{"formula": "clean (0001) facet of Ru", "case": "reaction RuCpEt(CO)2 → Ru(C5H5)Et(CO)* + CO* (RuCpEt(CO)2 = dicarbonyl(cyclopentadienyl)(ethyl)ruthenium) at a full inhibitor layer of (dimethylamino)trimethylsilane (bound by SiMe3(NMe2) → SiC5H14N* + ½ H2; 1.9 per nm²), less one molecule per cell,, cell footprint 1.57 nm²", "xc": "rev-vdW-DF2//r2SCAN+rVV10", "remark": "not checked against measurements", "TS energy relative to separated reactants [eV]": -2.26, "ΔE‡ (from the adsorbed state) [eV]": 0.55, "ΔETS, inhibited minus uninhibited surface, each at its best site [eV]": 0.39, "ΔEr for forming the adsorbed products from the non-interacting reactants [eV]": -2.77}